Q: What does r2SCAN+rVV10 give for a sheet of Pt4S4Te3Se (remark: doubtful)?
A: The valence band maximum below the vacuum level is 5.1 eV.

Task: estimate the DFT (PBEsol) result for CuInTe2 (space group R3m) (+0.8% biaxial strain in the (0001) plane).
Answer: strain along the (0001) plane normal -0.514 %

Task: estimate the Stillinger-Weber (force field) result for Cd₂SSe (space group P3m1, No. 156) (+1.5% axial strain along [0001] at fixed cross-section).
Answer: E_strain 2.024 meV/atom and longitudinal stress in uniaxial tension (+) or compression (−) 1.635 GPa

Task: estimate the DFT (PBEsol) result for ScRuP (space group P6̄2m, No. 189).
Answer: cell volume per atom 15 Å3/atom